Calculated properties

formula	system	method	remark	result
reaction SiHCl3* → SiHCl2* + Cl* on Ni-terminated δ-Ni2Si(100) (axes b < a < c) precovered with 5.7 Cl per nm²	supercell area of 1.05 nm²	rev-vdW-DF2	this method missed its lab check on clean surfaces' barriers; the layer rearranges into a higher form than its reference, and a lower one may exist; the barrier may be too high, as the path starts above the reactants' lowest state	E<sub>TS</sub> − E(separately adsorbed products) 1.21 eV
reaction SiH<sub>3</sub>CH<sub>3</sub>* → CH<sub>3</sub>* + SiH<sub>3</sub>* on Co/Si-terminated CoSi(100) precovered with 0.6 iPr-dad per nm²	1.56 nm² cell, iPr-dad: 1,4-diisopropyl-1,4-diazabutadiene	optB88-vdW//rev-vdW-DF2	the same calculation in rev-vdW-DF2 missed its lab check on clean surfaces' barriers; the barrier may be too high, as the path starts above the reactants' lowest state	E<sub>TS</sub> − E(separately adsorbed products) 1.23 eV; apparent activation energy relative to the gas-phase reactant -0.08 eV
WOF* → WF* + O* on Si-terminated tetragonal WSi<sub>2</sub>(112) with 9.6 O/nm² preadsorbed	supercell area of 1.24 nm²	rev-vdW-DF2	this method missed its lab check on clean surfaces' barriers; the surface itself rearranges; the layer rearranges into a lower form than its reference; an adsorbed state may be short-lived; the layer has a lower arrangement that the search missed; the barrier may be too high, as the path starts above the reactants' lowest state; the saddle has no imaginary mode on a rigid slab; the layer rearranges into a higher form than its reference, and a lower one may exist; the search may have missed a lower arrangement of the layer; may include a further rebuilding of the surface; the barrier may be too low, as DFT didn't follow the whole path	E<sub>TS</sub> − E(separately adsorbed products) 2.05 eV
elementary step IrH(PF<sub>3</sub>)<sub>4</sub>* → Ir(PF<sub>3</sub>)<sub>4</sub>* + H* on O-covered Ir(111) with 5.0 preadsorbed O atoms per nm²	supercell area of 1.61 nm²	rev-vdW-DF2	this method missed its lab check on clean surfaces' barriers; a pose with a barely broken bond is lower; an adsorbed state may be short-lived; the saddle is mainly another motion than the bond's breaking	E<sub>TS</sub> − E(separately adsorbed products) 0.37 eV
dissociation of adsorbed N<sub>2</sub>H<sub>4</sub> into 2 adsorbed NH<sub>2</sub> on Mo(321) at a Cp precoverage of 2.4 nm⁻²	supercell area of 1.67 nm²	RPBE//rev-vdW-DF2	the layer rearranges into a lower form than its reference; the layer has a lower arrangement that the search missed	E<sub>TS</sub> − E(separately adsorbed products) 3.68 eV
decomposition of Al(CH<sub>3</sub>)<sub>3</sub>* to Al(CH<sub>3</sub>)<sub>2</sub>* + CH<sub>3</sub>* on F-covered Al/Ir-terminated IrAl(110) at 9.8 F/nm²	supercell area of 1.02 nm²	r2SCAN+rVV10//rev-vdW-DF2	the same calculation in rev-vdW-DF2 missed its lab check on clean surfaces' barriers; the surface itself rearranges; an adsorbed state may be short-lived; the layer rearranges into a higher form than its reference, and a lower one may exist; the layer has a lower arrangement that the search missed; the search may have missed a lower arrangement of the layer; may include a further rebuilding of the surface; an earlier saddle may be higher	E<sub>TS</sub> − E(separately adsorbed products) 0.54 eV
fluorine-assisted abstraction SiH<sub>4</sub>* + F* → SiH<sub>3</sub>* + HF* on Ru(0001) precovered with 11.8 F per nm²	supercell area of 1.02 nm²	r2SCAN+rVV10//rev-vdW-DF2	the same calculation in rev-vdW-DF2 missed its lab check on clean surfaces' barriers; an adsorbed state may be short-lived; the barrier may be too high, as the path starts above the reactants' lowest state; only an estimate, as no saddle converged	E<sub>TS</sub> − E(separately adsorbed products) 2.57 eV
reaction Si2H6* → 2 SiH3* on Si-terminated tetragonal MoSi2(112) precovered with 4.0 N(CH3)2 per nm²	supercell area of 1.24 nm²	r2SCAN+rVV10//rev-vdW-DF2	the same calculation in rev-vdW-DF2 missed its lab check on clean surfaces' barriers; an adsorbed state may be short-lived; the barrier may be too high, as the path starts above the reactants' lowest state	E<sub>TS</sub> − E(separately adsorbed products) 1.79 eV
reaction Si3H8* → SiH3SiH2* + SiH3* on Si-terminated MnP-type RhSi(011) (axes b < a < c) precovered with 4.4 PF3 per nm²	supercell area of 1.58 nm²	RPBE//rev-vdW-DF2	an adsorbed state may be short-lived; only an estimate, as no saddle converged	E<sub>TS</sub> − E(separately adsorbed products) 0.51 eV
H elimination from adsorbed Si<sub>3</sub>H<sub>8</sub> to adsorbed SiH<sub>3</sub>SiH<sub>2</sub>SiH<sub>2</sub> on Si-terminated IrSi(011) (lattice axes b < a < c) carrying 5.1 F/nm²	supercell area of 1.57 nm²	r2SCAN+rVV10//rev-vdW-DF2	the same calculation in rev-vdW-DF2 missed its lab check on clean surfaces' barriers	E<sub>TS</sub> − E(separately adsorbed products) 1.93 eV
the reaction SiH2I2* → SiHI2* + H* on Si-terminated NbSi2(10-12) precovered with 7.8 CH3O per nm²	1.53 nm² cell	optB88-vdW//rev-vdW-DF2	the same calculation in rev-vdW-DF2 missed its lab check on clean surfaces' barriers; the surface itself rearranges; includes a transfer of charge that depends on the cell, and is probably overstated; the barrier may be too high, as the path starts above the reactants' lowest state; the layer rearranges into a higher form than its reference, and a lower one may exist; the barrier may be too low, as DFT didn't follow the whole path	E<sub>TS</sub> − E(separately adsorbed products) 1.11 eV
transfer of one hydrogen atom from NH<sub>3</sub>* to the surface, leaving NH<sub>2</sub>*, on NiAl(110) (Al/Ni-terminated, 6.4 preadsorbed NH/nm²)	supercell area of 0.94 nm²	optB88-vdW//rev-vdW-DF2	the same calculation in rev-vdW-DF2 missed its lab check on clean surfaces' barriers	E<sub>TS</sub> − E(separately adsorbed products) 1.14 eV; apparent activation energy relative to the gas-phase reactant 0.33 eV; transition-state energy relative to that on the clean surface, both referenced to the gas phase 0.08 eV
the reaction SiH3CH3* → SiH2CH3* + H* on Ru/Si-terminated CsCl-type RuSi(110) precovered with 3.1 PF3 per nm²	0.97 nm² cell	RPBE//rev-vdW-DF2	-	E<sub>TS</sub> − E(separately adsorbed products) 0.39 eV; apparent activation energy relative to the gas-phase reactant 0.00 eV; transition-state energy relative to that on the clean surface, both referenced to the gas phase 0.48 eV
the reaction CuCl* → Cu* + Cl* on Al-terminated θ-CuAl2(001) precovered with 6.2 C2H5 per nm²	1.46 nm² cell	rev-vdW-DF2	this method missed its lab check on clean surfaces' barriers; the surface itself rearranges; the layer rearranges into a lower form than its reference; an adsorbed atom has sunk below the surface; the layer has a lower arrangement that the search missed	E<sub>TS</sub> − E(separately adsorbed products) 1.23 eV
transfer of one hydrogen atom from Si<sub>2</sub>H<sub>6</sub>* to the surface, leaving SiH<sub>3</sub>SiH<sub>2</sub>*, on NiSi(111) (Ni/Si-terminated, 8.6 preadsorbed CO/nm²)	supercell area of 1.16 nm²	RPBE//rev-vdW-DF2	the surface itself rearranges; the layer rearranges into a higher form than its reference, and a lower one may exist	E<sub>TS</sub> − E(separately adsorbed products) 1.26 eV; apparent activation energy relative to the gas-phase reactant 1.85 eV
surface reaction Si<sub>3</sub>H<sub>8</sub>* → SiH<sub>3</sub>SiHSiH<sub>3</sub>* + H* on silicon-terminated TaSi<sub>2</sub>(10-12) precovered with 3.9 N(CH<sub>3</sub>)<sub>2</sub>/nm²	supercell area of 1.53 nm²	rev-vdW-DF2	this method missed its lab check on clean surfaces' barriers; the surface itself rearranges; the layer rearranges into a higher form than its reference, and a lower one may exist; an adsorbed state may be short-lived; the saddle has no imaginary mode on a rigid slab; the saddle is mainly another motion than the bond's breaking	E<sub>TS</sub> − E(separately adsorbed products) 1.41 eV
the reaction SiH2Cl2* → SiH2Cl* + Cl* on Si-terminated Mo3Si(110) precovered with 8.9 Cl per nm²	1.35 nm² cell	rev-vdW-DF2	this method missed its lab check on clean surfaces' barriers; the layer rearranges into a higher form than its reference, and a lower one may exist; DFT didn't follow the whole path	E<sub>TS</sub> − E(separately adsorbed products) 1.04 eV; apparent activation energy relative to the gas-phase reactant 2.68 eV